Calculated properties

Ga-site Pb in In2GaP2As in P3m1 (1 in 4) was studied in r²SCAN (remark: doubtful: it includes the strain energy of another functional's geometry), where its substitution energy equals 1.7 eV.

O-site N (3-fold site) in manganite (HMnO2) (1 in 16) was studied in GGA-PBEsol, where its substitution energy equals 2.7 eV.

Within GGA-PBEsol, Cl-site Se in Ba2F2BrCl in P4mm (1 in 4) is found to have a substitution energy of 3.4 eV.

P-site Se (site 2 of 3) in Sn2PbZn3P6 in P-4m2 (1 in 12) was studied in GGA-PBE, where its substitution energy equals -0.1 eV.

Within r²SCAN, Th-site La in TiThB4 in Cmmm (1 in 4) is found to have a substitution energy of 0.9 eV.

Y substituting for Zr in monoclinic ZrO2 in P21/c (1 in 8) was studied in MACE-MPA-0 (machine-learned potential), where its substitution energy equals 1.3 eV.

Zn-site Al in ZnGaInO4 in R3m (1 in 4) was studied in RPBE, where its substitution energy equals -2.4 eV.

Within PBE+D3(BJ), Se-site As (next to 3 W) in MoWSe2S2 in P3m1 (1 in 8) is found to have a substitution energy of 1.5 eV.

Ga substituting for Cd (4-fold site) in Cd2AsBr in P3m1 (1 in 18) was studied in GGA-PBE (remark: doubtful: it includes the strain energy of another functional's geometry), where its substitution energy equals 0.1 eV.

Co-site Fe in SnCoNb in I-4m2 (under -1.5% of biaxial strain in the (001) plane, 1 in 8) was studied in GGA-PBEsol, where its substitution energy equals 0.9 eV.

Within vdW-DF-C09, Se-site As in NaCl-type SrSe (1 in 16) (remark: doubtful: it includes the strain energy of another functional's geometry) is found to have a substitution energy of 3.1 eV.

Within GGA-PBEsol, Pb-site In (site 6 of 6) in Pb6SSe3Te2 in P3m1 (1 in 18) is found to have a substitution energy of 0.5 eV.